According to r²SCAN, the Ti6CoSe2 (10-10) surface [P-62m, No. 189] (d_slab = 11.9 Å) has a surface energy of 1.3 J/m2. At the HSE06 level, Mg2Zn8Se2Te3S5 [Pm, No. 6] shows an electron effective mass of 0.19 m_e. According to r2SCAN-L, the N_B defect in YRh3B2 [P6/mmm, No. 191] (on 1 of 12 sublattice sites) has a density of states within about 0.4 eV of the Fermi level of 0.383 states/eV per atom. At the HSE06 level, the VW2 (001) surface [I4/mmm, No. 139] (d_slab = 4.6 Å) shows a work function of 3.6 eV.